The 90 O atoms in non-crystalline In–Ga–Zn oxide with [In]:[Ga]:[Zn] = 2:1:3 (sample 4, generated by quenching, no defect introduced) was studied in DFT (r2SCAN) (remark: not checked against measurements; a learned potential made the glass), where its mean initial-state O 1s binding-energy shift (of the 3 bonded to 2 Ga and 1 Zn, relative to the mean of all) equals 0.38 eV, its mean initial-state O 1s binding-energy shift (of the 3 bonded to 2 In and 1 Ga, relative to the mean of all) equals -0.26 eV, its mean initial-state O 1s binding-energy shift (of the 8 bonded to 2 In, 1 Ga and 1 Zn, relative to the mean of all) equals 0.14 eV, its mean initial-state O 1s binding-energy shift (of the 5 bonded to 2 In and 1 Zn, relative to the mean of all) equals -0.31 eV, its mean initial-state O 1s binding-energy shift (of the 15 bonded to 2 In and 2 Zn, relative to the mean of all) equals -0.01 eV and its mean initial-state O 1s binding-energy shift (of the 7 bonded to 3 In and 1 Zn, relative to the mean of all) equals 0.08 eV.
the reactant complex of the gas-phase protolysis Rh(hfac)(CO)2 + (CH3)2NNH2 → Rh(CH3N(CH3)NH)(CO)2 + Hhfac (singlet; Hhfac: hexafluoroacetylacetone (enol), hfac: hexafluoroacetylacetonate) was studied in ωB97X-D3(BJ), where its entropy at 298 K and 1 bar relative to the separated reactants equals -178.5 J/(mol K) and its total Hirshfeld charge on the first reactant's atoms equals -0.22 e.
A Zn_In-Hᵢ pair in bixbyite In₂O₃ (In site in a shell of 6 O, mean radius 2.19 Å, charge states +1 and 0 with net moments of 1 μB and 0 μB respectively, the 0 state being metastable) was studied in DFT (r2SCAN) (remark: such energies were too low in their lab check), where its vertical emission energy if radiative (electron capture at charge +1) equals 1.02 eV.
Within LAK on r²SCAN geometries, a Ga atom (bonded to 4 O; 3.53 Å from the defect) at an O vacancy (charge +2; the missing O was bonded to 1 In, 2 Ga and 1 Zn; nearest metals In at 2.3 Å, Ga at 2.3 Å, Ga at 2.4 Å, Zn at 2.9 Å and Ga at 3.0 Å) in non-crystalline In–Ga–Zn oxide with [In]:[Ga]:[Zn] = 3:2:1 (remark: such values missed their lab check; a learned potential made the glass) is found to have a quadrupole coupling C_Q of ⁷¹Ga of 11.8 MHz.
V_Si near the SiO₂/Si₀.₂₅Ge₀.₇₅(001) interface (Si₀.₂₅Ge₀.₇₅ strain-relaxed) (8.0 Å deep in Si₀.₂₅Ge₀.₇₅ from interface 1, site coordinated by 3 Ge and 1 Si) was studied in hybrid DFT (HSE06) (remark: one site in one model; the carrier is trapped on other atoms nearby; this method missed its lab check), where its isotropic Ge-73 hyperfine coupling of the atom with the most spin (charge state +1) equals -149.1 MHz.
A Mo atom (bonded to 2 O and 2 Cl, and to O of the surface) of intact adsorbed MoO2Cl2 on bare wurtzite ZnO(10-10) (coverage 0.75 per nm²) was studied in r²SCAN ΔSCF on r²SCAN+rVV10 geometries (remark: its lab check passed, but had no case like this; partly dissociated, with a bond stretched by over 18%; its calibration, in a metal, may not carry over; at best metastable, as a reacted form is lower; less sure, as electrons probably drifted into a level that the hole pulls down; functionals disagree widely; less sure for a transition metal in a compound), where its core-level Mo 3d5/2 binding energy (from the vacuum level of the adsorbate-free surface, calibrated to one measured line) equals 237.59 eV.
Within LAK on r²SCAN geometries, an O atom (neighbours Ga at 1.81 Å (which has 4 O), Ga at 1.91 Å (5 O), Zn at 1.93 Å (4 O); 3.1 Å from the defect) at interstitial H (charge -1; as H on metal; nearest metals Ga at 1.6 Å, Zn at 1.8 Å, Zn at 3.0 Å, Ga at 3.4 Å and Ga at 3.4 Å) in a-Ga-Zn-O (cation ratio Ga:Zn = 2:1) (remark: such values missed their lab check; a learned potential made the glass; usually not the lowest form at this charge) is found to have a quadrupole coupling C_Q of ¹⁷O of 5.24 MHz and a field-gradient asymmetry η of 0.54.
An ordered monolayer of the phosphonic acid C12H11O3P (R-PO(OH)2 → RPO3H* + H*, R = biphenyl-4-yl, H* on a surface anion) on bare rutile TiO₂(110) (coverage 5.23 molecules nm⁻², 2 per surface cell) was studied in rev-vdW-DF2 (remark: this kind of calculation missed its lab check; sensitive to the slab's thickness; such tilts were far too large; not every molecule is bonded to the surface; protons moved, so the layer isn't quite the equation's product), where its mean tilt of the tails from the surface normal equals 10 degrees.
Within r²SCAN on HSE06 geometries, an In_Sn-N_O pair in rutile SnO₂ (P4₂/mnm) (charge +3, spin 1/2, about C1 symmetry, nucleus: N with 2 O at 1.34 to 1.36 Å and 1 In at 2.29 Å, part of the defect and with the most spin) (remark: in a test radical the isotropic part was over 25% off the all-electron value) is found to have an isotropic ¹⁴N hyperfine coupling a of 55.1 MHz and an axial ¹⁴N hyperfine coupling b (A∥ = a + 2b) of 37.3 MHz.
Co substituting for Cu at the coincidence interface of Al-terminated θ-CuAl2(001) with Ti(0001) (one solute atom per 1.08 nm², matched at 3:15 surface cells, rotated by 15°, Ti strained by 0.1% and -3.6%) was studied in DFT (r2SCAN) (remark: not checked against measurements; an idealized interface, with no sites tried inside the Ti; the partner has distorted; the host has moments that may be an artifact; the interface was relaxed in a higher electronic state; the conductor would break within itself first; the fracture surfaces are metastable), where its free-surface segregation energy from a substitutional site in bulk CuAl2 (negative if bound) (solute on the Ti fracture surface) equals 1.80 eV.
Within DFT (r2SCAN), an O atom (bonded to 2 Ga and 1 Zn; 3.40 Å from the defect) at interstitial H (charge -1; as a hydroxyl; nearest metals Ga at 2.3 Å, Zn at 2.4 Å, Zn at 2.6 Å, Zn at 2.7 Å and Zn at 3.0 Å) in amorphous Ga-Zn oxide (Ga:Zn = 1:2) (remark: such values missed their lab check; a learned potential made the glass; metals trap two of the electrons, and in HSE06 such forms are almost never as stable as charge +1; includes a lasting rearrangement of the glass) is found to have a quadrupole coupling C_Q of ¹⁷O of -4.16 MHz and a field-gradient asymmetry η of 0.74.
Within PBEsol on HSE06 geometries, La on Zr's site next to N on O's site in monoclinic ZrO2 (P21/c) (charge +1, spin 1/2, on the O site with 3 Zr at a mean 2.09 Å, about C1 symmetry, nucleus: O with 3 Zr at 2.08 to 2.12 Å, 2.7 Å from the atom with the most spin) is found to have an isotropic ¹⁷O hyperfine coupling a of -9.60 MHz, an axial ¹⁷O hyperfine coupling b (A∥ = a + 2b) of -6.22 MHz, a quadrupole coupling eQVzz/h of ¹⁷O of -0.97 MHz and a net spin on the atom (in its Voronoi cell) of 0.039 electrons.
Within optB86b-vdW on r²SCAN geometries, manganese diffusion via vacancies in W (Pm3̄n) (replacing tungsten, with a tungsten-site vacancy as its partner) is found to have a magnetic moment of Mn (at the transition state) of 0.75 μB.
An Al atom (bonded to C and 2 Cl, and to 3 Ru of the surface) of intact adsorbed AlMeCl2 on pristine ruthenium (0001) substrate (coverage = 0.99/nm2) was studied in PBEsol ΔSCF on r²SCAN+rVV10 geometries (remark: its lab check passed, but had no case like this; its calibration, in a metal, may not carry over; at best metastable, as a reacted form is lower), where its core-level Al 2p3/2 binding energy (from the Fermi level, calibrated to one measured line) equals 73.00 eV.
gaseous OsCp2 (name: bis(cyclopentadienyl)osmium) was studied in G0W0@ωB97X-D3(BJ)//ωB97X-D3(BJ) (remark: not checked against measurements), where its binding energy of occupied level 1 (counted from the highest, with levels of like energy grouped) equals 7.1 eV, its binding energy of occupied level 2 (counted from the highest, with levels of like energy grouped) equals 8.8 eV, its binding energy of occupied level 3 (counted from the highest, with levels of like energy grouped) equals 10.2 eV, its binding energy of occupied level 4 (counted from the highest, with levels of like energy grouped) equals 12.2 eV, its binding energy of occupied level 5 (counted from the highest, with levels of like energy grouped) equals 13.0 eV and its binding energy of occupied level 6 (counted from the highest, with levels of like energy grouped) equals 13.8 eV.
An F atom (bonded to 3 La of the surface) of reacted F2 (split into 2 × F (on La)) on hydroxyl-terminated hexagonal La₂O₃(0001) with a surface OH density of 10.0 nm⁻² (coverage = 0.83/nm2) was studied in PBEsol ΔSCF on r²SCAN+rVV10 geometries (remark: its lab check passed, but had no case like this; one of several forms of this termination; the surface is metastable, as it has a lower form; other products may be lower; a little less sure, as it converged slowly), where its core-level F 1s binding energy (from the vacuum level of the adsorbate-free surface, calibrated to one measured line) equals 687.49 eV.